According to rev-vdW-DF2//r²SCAN+rVV10, the reaction 1/2 Cl2(g) → Cl(surface) on initially bare Cu(110), after adsorbing 16.7 Cl per nm² (0.72 nm² cell) (remark: r2SCAN+rVV10 missed its lab check; a rebuilt layer, which a real surface needn't reach) has an average ΔE of reaction over the coverage range from zero to the present coverage of -1.49 eV and a mean energy change of the reaction on going from 11.2 nm⁻² to this coverage of -1.10 eV. At the RPBE//r²SCAN+rVV10 level, the reaction OH(surface) + 1/2 Br2(g) → Br(surface) + 1/2 O2(g) + 1/2 H2(g) on hydroxylated monoclinic HfO2(-111) with terminal and bridging OH coverages of 2.3 and 2.3 per nm², in which 3.1 OH per nm² have been replaced by Br (1.31 nm^2 surface supercell) (remark: not checked against measurements) shows an average ΔE of reaction over the coverage range from zero to the present coverage of 1.61 eV. At the r²SCAN+rVV10 level, the reaction Br(g) → Br(surface) on Al(111) surface carrying 14.5 adsorbed bromine atoms per nm², with no termination before adsorption (0.83 nm^2 surface supercell) (remark: this method missed its lab check; a rebuilt layer, which a real surface needn't reach) shows an average ΔE of reaction over the coverage range from zero to the present coverage of -2.99 eV. According to HSE06//r²SCAN+rVV10, the reaction HCl(g) → Cl(surface) + 1/2 H2(g) on Si(111), each top Si atom capped by one Cl, after adsorption of 5.2 Cl nm⁻² (1.15 nm^2 surface supercell) (remark: r2SCAN+rVV10 missed its lab check on metals; a rebuilt layer, which a real surface needn't reach) has an average ΔE of reaction over the coverage range from zero to the present coverage of 0.08 eV.